Calculated properties

AlN (aluminium nitride), Al-site Ca adjacent to Al-site Ca, charge -1, spin 1/2, about Cs symmetry, nucleus: N with 4 Al at 1.87 to 1.91 Å, 2.83 Å from the atom with the most spin, mean of 2 alike | HSE06 | PAW-sphere p spin population of the atom 0.032 electrons